Computed values

Within r2SCAN, InAs (F-43m) with Si replacing 3.7% of the In atoms (6.6×10²⁰ cm⁻³) (periodic array of neutral dopants, at the undoped r2SCAN+rVV10 lattice, site symmetry -43m) (remark: not checked against measurements) is found to have an average bond length around Si of 2.430 Å, a displacement Δr of Si relative to the host lattice site of 0.00 Å and an average nearest-neighbor distance of the replaced atom in the undoped crystal of 2.634 Å. Within rev-vdW-DF2, one C atom filling a single Ir vacancy 3.5 Å beneath the Si-terminated (011) facet of IrSi (axes b < a < c, C relaxes off the site) (remark: a whole plane shifted sideways, so it may depend on the slab's size) is found to have a perpendicular height of carbon measured from the outermost atoms of the clean surface of -3.70 Å, a deviation of the carbon atom from the regular lattice position of 0.95 Å, a nearest C–Si separation of 1.88 Å, a nearest C–Ir separation of 2.19 Å, a Bader effective charge of C of -2.26 e and a largest atomic displacement in the host lattice of 1.11 Å. the cyclo[CH2CH2CH2CH2CH](a) → cyclo[CH2CH2CH2CHCH](a) + H(a) step on a CoSi2(111) slab with Si termination was studied in r2SCAN+rVV10//rev-vdW-DF2 (remark: the same calculation in rev-vdW-DF2 missed its lab check), where its ETS − EIS, with the adsorbed reactant as initial state equals 1.08 eV. gaseous HfCl⁺ (singlet, cation of: hafnium monochloride) was studied in B2GP-PLYP-D3(BJ)//ωB97X-D3(BJ), where its ΔE(singlet → triplet) excluding zero-point energy equals 0.21 eV. ZrCu2Cd [Fm-3m] (r2SCAN structure) was studied in PBEsol + Boltzmann transport with a constant mean free path (remark: the same calculation in r2SCAN missed its lab check), where its ordinary Hall coefficient R0 in the weak-field limit at 295 K (negative for electron-like carriers) equals 3.69 ×10⁻¹⁰ m³/C. Within r2SCAN+rVV10, a 3-atom Pd cluster on monolayer h-BN (lowest form found, unreacted with the surface) (remark: this method missed its lab check; this method wrongly makes the bulk metal magnetic) is found to have a formation energy per atom with respect to bulk metal of 2.54 eV. Co solute at the Σ13(320)[001] symmetric tilt grain boundary of fcc Cu (substituting for Cu, 1.45 solute atoms per nm²) was studied in LDA + Landauer transport (remark: the same calculation in r2SCAN missed its lab check on pure metals' clean boundaries; the solute hardly binds there; the solute's site lies off the boundary plane; the functionals differ widely on the added resistance; what a magnetic solute adds depends strongly on the functional; may not be converged), where its RA_↑ equals 0.257 fΩ m² and its spin-down specific resistance equals 0.724 fΩ m². Within r2SCAN+rVV10, a substrate-free HfO2 film with a thickness of 8 cation layers, cut parallel to the (011) plane of the polar Pca21 crystal (polar axis c, with 1 HCl taken up on each face per 37 Å² cell) (remark: not checked against measurements; it may have no barrier to the lower form; only metastable) is found to have an average Bader charge on the cations of cation plane 7, counting from the surface with positive polarization charge of 2.65 e and an average Bader charge on the cations of cation plane 8, counting from the surface with positive polarization charge of 2.62 e. Within r2SCAN ΔSCF on r2SCAN+rVV10 geometries, a C atom (bonded to H and 2 C; one of 5 alike) of intact adsorbed aniline on clean GaN(10-10) slab (coverage 1.01 per nm²) (remark: its lab check passed, but had no case like this) is found to have a BE(C 1s) relative to E_vac of the surface prior to adsorption (single-line experimental calibration) of 290.22 eV. Within ωB97M-V//r2SCAN+rVV10, Si2Cl6 adsorbed on a full inhibitor layer of (dimethylamino)trimethylsilane (bound by SiMe3(NMe2) + H* → SiC3H9* + C2H7N; 0.7 per nm²) on methylated amorphous SiO2 (a model of SiOCH), with 2.8 Si-CH3 and 1.4 OH per nm² (1.45 nm² cell) (remark: not checked against measurements; one patch of a glass that a learned potential made; the slab may have a lower form) is found to have an energy change on adsorption of the intact molecule (negative if bound) of -0.58 eV. Within PBEsol, Al-doped tetragonal (P42/nmc) Hf0.5Zr0.5O2 with Al on 12.5% of cation sites and compensating vacancies on 3.12% of O sites (clamped to the polar phase's (111) plane at 0% biaxial strain, in its own lowest orientation, one quasi-random Hf14Zr14Al4O62 cell) (remark: not checked against measurements; the tetragonal cell is distorted, and is tetragonal only on average) is found to have a shortest lattice parameter of the pseudocubic cell of 5.020 Å, an intermediate pseudocubic lattice parameter of 5.056 Å and a longest pseudocubic lattice parameter of 5.157 Å. A Ga atom (neighbours O at 1.84, 1.88 and 1.89 Å; nearest metal Ga at 3.17 Å; 1.64 Å from the defect) with the most spin in its sphere at an O vacancy (charge +1; the missing O was bonded to 3 Ga; nearest metals Ga at 1.6 Å, Ga at 2.3 Å, Ga at 2.5 Å, Ga at 2.9 Å and Ga at 3.3 Å) in amorphous Ga-Zn oxide (Ga:Zn = 5:1) was studied in LAK on r2SCAN geometries (remark: not checked against measurements; a learned potential made the glass; it may ionize in a larger cell; the isotropic part lacks core polarization; this form is never the stable one in HSE06), where its ⁶⁹Ga Fermi-contact hyperfine constant equals 3079 MHz, its smallest-magnitude ⁶⁹Ga A-tensor principal value equals 3000 MHz, its intermediate-magnitude principal component of the gallium-69 hyperfine interaction equals 3001 MHz and its ⁶⁹Ga hyperfine tensor eigenvalue of greatest magnitude equals 3236 MHz. the gas-phase dissociative electron attachment e⁻ + MgCl(OtBu) → MgCl⁻ + OtBu was studied in r2SCAN-D4//ωB97X-D3(BJ) (remark: not checked against measurements), where its thermochemical threshold at 0 K equals 2.49 eV. Within r2SCAN+rVV10, the band of the Si-H stretch of SiH2 bonded to Ge and Si (one mode per cell) at the reacting site after the step Si2H6(g) → Si2H5* + H* (at the two atoms of one dimer (bare Si and bare Ge)) on clean Si(001)-2×1 (2.4 nm² cell) (remark: the product may have lower forms) is found to have a ⟨d⟩ of the stretching bonds of 1.488 Å and a Cartesian interatomic force constant along the bond of 16.4 eV/Å². the aqueous cleavage of the Si-O bond of Si(OH)-O at a corner of the cube Si8O12, whose other corners bear H (a cluster model of SiO2) by H3PO4 (3 further explicit waters, etchant at 1 mol/L, associative path) was studied in ωB97M-V/SMD//B3LYP-D4 (remark: this method missed its lab check; the change with temperature is unreliable), where its free energy of activation ΔG_act (80 °C, max. rise from reactants or any prior minimum) equals 93.5 kJ/mol, its log10 of the Eyring rate constant per bond (s⁻¹) at 80 °C and 1 M etchant equals -1.0, its free energy of activation ΔG_act (160 °C, max. rise from reactants or any prior minimum) equals 111.3 kJ/mol and its log10 of the Eyring rate constant per bond (s⁻¹) at 160 °C and 1 M etchant equals -0.5. Within rev-vdW-DF2, solid Ni(C12H28NP2STe)2 (C12H28NP2STe has SMILES CC(C)P(=S)(N=P([Te-])(C(C)C)C(C)C)C(C)C) (molecular crystal, space group P-1, 1 formula unit per primitive cell) (remark: this method missed its lab check on differences between like compounds; probably too high, as the crystal has no thermal expansion or disorder) is found to have an entropy change from crystal to vapour at 298 K and a pressure of 1 bar of 311 J/(mol K). Within r2SCAN, an O atom (bonded to 1 In, 1 Ga and 1 Zn; 2.91 Å from the defect) at interstitial H (charge -1; as H on metal; nearest metals Zn at 1.7 Å, In at 1.9 Å, Zn at 2.6 Å, Zn at 3.4 Å and Ga at 3.4 Å) in InGaZnO4 (amorphous) (remark: such values missed their lab check; a learned potential made the glass; usually not the lowest form at this charge) is found to have a ¹⁷O quadrupolar coupling constant C_Q of 4.08 MHz and an electric-field-gradient (EFG) asymmetry η of 0.48. Within r2SCAN, an In atom (bonded to 5 O; to 6 O without the defect; 3.41 Å from the defect) at an O vacancy (charge +2; the missing O was bonded to 2 In and 1 Ga; nearest metals Ga at 2.0 Å, In at 2.0 Å, In at 2.9 Å, In at 3.4 Å and Ga at 3.5 Å) in a-InGaZnO (In:Ga:Zn = 1:2:1) (remark: such values missed their lab check, which had only other elements; a learned potential made the glass; includes a lasting rearrangement of the glass) is found to have a ¹¹⁵In quadrupolar coupling constant C_Q of -276 MHz and an electric-field-gradient (EFG) asymmetry η of 0.42. Within HSE06 on r2SCAN geometries, Al interstitial in a-MgAl2O4 (charge +1, Fermi level at mid-gap, mean over cells' lowest sites) (remark: not checked against measurements; a learned potential made the glass) is found to have an E_sol (ref. free Al atom) of -2.94 eV. Within HSE06, an interface-adjacent O vacancy for o-Hf0.5Zr0.5O2(100) on a-SiO2 (4.6 Å into the amorphous SiO2 from interface 2, at a site bonded to 2 Si) (remark: one site in one model; not converged with the cell's size; this method missed its lab check) is found to have a U_eff = E(q+1) + E(q−1) − 2E(q) at q = +1 of -2.92 eV. Within r2SCAN+rVV10, the band of the bend of OH bonded to two Al (the highest in wavenumber of 4 such; 6 modes per cell) at the reacting site before the step O-H* + O-MoF5* → (O)2MoF4* + HF (earlier: MoF6 binds at O-H and loses F as HF) on hydroxylated α-Al2O3(0001) surface with 15.3 bridging OH groups per nm² (1.4 nm² cell) (remark: not checked against measurements) is found to have an infrared band strength per cell for out-of-plane polarisation of 69 km/mol. Within r2SCAN on r2SCAN+rVV10 geometries, a C atom (bonded to 3 H and N; one of 3 alike) of intact adsorbed NMe3 on bare Ir(111) (coverage 0.98 per nm²) is found to have a Bader charge on C in the ground state of 0.28 e, a QTAIM charge of C in the presence of the core hole, including the hole's charge of -0.81 e and a number of electrons gained by the adsorbate on core-hole formation from Bader analysis, which overestimates the charge transfer of 0.39. Within ωB97M-V//ωB97X-D3(BJ), electron-impact dissociative attachment of SeBr2 gas forming SeBr and Br⁻ (remark: not checked against measurements) is found to have a thermochemical threshold at 0 K of -1.34 eV. Within ωB97M-V//ωB97X-D3(BJ), the gas-phase dissociation Mg(OH)(OiPr)⁻ → Mg(OH)⁻ + OiPr (remark: not checked against measurements) is found to have a fragmentation energy at 0 K of 3.20 eV.